r2SCAN meta-GGA predicts that an In atom (neighbours O at 2.06, 2.10, 2.10, 2.18 and 2.21 Å; nearest metal In at 3.17 Å; 4.57 Å from the defect) at an O vacancy (charge +1; the missing O was bonded to 2 In and 1 Ga; nearest metals In at 1.9 Å, In at 2.0 Å, Ga at 2.6 Å, Ga at 2.7 Å and In at 3.5 Å) in InGaZnO4 in the amorphous phase (remark: a learned potential made the glass) has a site-projected s spin magnetisation (PAW sphere) of 0.001 electrons, an atomic p spin population (PAW sphere) of 0.000 electrons and a d component of the site-projected spin magnetisation (PAW sphere) of 0.000 electrons. r2SCAN meta-GGA predicts that an In atom (bonded to 6 O at 2.13 to 2.22 Å) in amorphous 4:1:1 indium-gallium-zinc oxide (undefected host, quenched structure no. 2) (remark: such values missed their lab check, which had only other elements; a learned potential made the glass) has a ¹¹⁵In quadrupolar coupling constant C_Q of 118 MHz and an asymmetry η_Q of the quadrupole coupling tensor of 0.37. r²SCAN-D4//ωB97X-D3(BJ) gives the capture of a free electron by vapor-phase RuH2(CO)2 with dissociation to RuH2(CO)⁻ + CO (remark: not checked against measurements) a thermochemical threshold E_th(0 K) of 0.88 eV. ωB97M-V//r²SCAN+rVV10 gives the reaction Ge-O-H* + Hf(NMe2)4 → Ge-O-Hf(NMe2)3* + HNMe2 (next cycle's ligand exchange; following O-H* + GeCl4 → O-GeCl3* + HCl and then O-GeCl3* + H2O → O-GeCl2(OH)* + HCl and then O-GeCl2(OH)* + H2O → O-GeCl(OH)2* + HCl and then O-GeCl(OH)2* + H2O → O-Ge(OH)3* + HCl; the grafted Ge is bonded to one O of the surface) on α-cristobalite SiO2(101) with 4.9 single silanols per nm² (1.63 nm² cell) (remark: r2SCAN+rVV10 missed its lab check on barriers; a barrierless path may exist; a lower path may exist) an activation energy with respect to the adsorbed reactant of 0.30 eV, a transition state energy with respect to the isolated reactants of -1.11 eV and a reverse activation barrier measured from the adsorbed final state of 0.14 eV. r²SCAN+rVV10 gives ZrO2:Al (Pca2₁, 6.25% cation-site substitution, 1.56% of O sites vacant for charge balance) (uniform switching with polar-spacer interchange, (111) film, ε_biax = 0%, one quasirandom Zr30Al2O63 cell) a transition-state volume per cation of 33.79 Å^3 and a theoretical bandgap energy (at the transition state) of 4.06 eV. rev-vdW-DF2//r²SCAN+rVV10 predicts that an inhibitor layer of butanethiol (bound by BuSH + OH* → C4H9S* + H2O) on amorphous Ta2O5 with 4.7 OH/nm² (1.27 nm² supercell) (remark: r2SCAN+rVV10 missed its lab check on layers' densities and losses; one patch of a glass that a learned potential made; the slab has a lower form) has a reaction energy per added molecule from 0 to 0.8 per nm² of -0.18 eV, a reaction energy per added molecule from 0.8 to 1.6 per nm² of -0.04 eV and a reaction energy per added molecule from 1.6 to 2.4 per nm² of 0.10 eV. PBE0-D3(BJ)//ωB97X-D3(BJ) gives the abstraction reaction SiH3N(CH3)2 + H → SiH2N(CH3)2 + H2 in the gas phase (remark: the same calculation in ωB97M-V missed its lab check on activation energies) a ΔH‡(298 K) relative to separated reactants on the doublet surface of -4.7 kJ/mol. transition-state theory on ωB97M-V//PBE0-D3(BJ) with Lindemann falloff predicts that the gas-phase reaction Al(N(CH3)2)2(MeCp) → Al(cyclo[C(CH2)CHCHCHCH])(N(CH3)2) + HN(CH3)2 (remark: this method missed its lab check on main-group rates; the saddle lies below the separated products) has a log10(k_max / s⁻¹) at 300 °C in 100 Pa N2, with k_max an upper bound on the rate constant of -2.3.